Computed values

- ordered Si0.5Ge0.5O2 (space group P2_1, No. 4), (100)-oriented surface, 4.3 Å film: HSE06@PBE theoretical Eg^dir 6.490 eV
- Ni3Sn2Sb2 (space group C2/m, No. 12), (001)-oriented surface, 15.3 Å film: PBEsol work function φ 4.5 eV
- TiW2 (space group Cmmm, No. 65), neutral antisite tungsten on the titanium sublattice, 36-atom cell: PBE density of states N(E) averaged over approximately EF ± 0.4 eV 0.875 states/eV per atom
- CrFe4B2Si (space group I4/mcm, No. 140): PET-OMat-S (machine-learned potential) ΔEf -0.3 eV per atom